Computed values

Compound; Case; Theory; Remark; Energy of adsorption (negative = exothermic) [eV]
Si3H8 adsorbed on Si-terminated NbSi2(10-12) precovered with 7.8 CH3O per nm²; 1.53 nm² cell; RPBE//rev-vdW-DF2; "the same calculation in rev-vdW-DF2 missed its lab check on clean surfaces; the surface itself rearranges; an adsorbed state may be short-lived; it may split as it lands"; 0.21
O3 adsorbed on the (211) face of rhodium already covered with 1.7 cyclopentadienyl ligands per square nanometer; 1.78 nm² cell; r2SCAN+rVV10//rev-vdW-DF2; "the same calculation in rev-vdW-DF2 missed its lab check on clean surfaces; an adsorbed state may be short-lived; it may split as it lands; the search may have missed a lower arrangement of the layer; the slab's lower magnetic state isn't used"; -3.56
Ru(CH2CHCH2)2(cod) adsorbed on Ru(0001) precovered with 7.5 O per nm²; 1.59 nm² cell, cod: 1,5-cyclooctadiene; rev-vdW-DF2; this method missed its lab check on clean surfaces; -1.50
Si2H6 adsorbed on Mo(321) precovered with 3.0 (CH3)3CN per nm²; 1.67 nm² cell; r2SCAN+rVV10//rev-vdW-DF2; "the same calculation in rev-vdW-DF2 missed its lab check on clean surfaces; an adsorbed state may be short-lived; only a state on top of the layer, and a chemisorbed one may have been missed; it may split as it lands; the layer has a lower arrangement that the search missed"; -0.37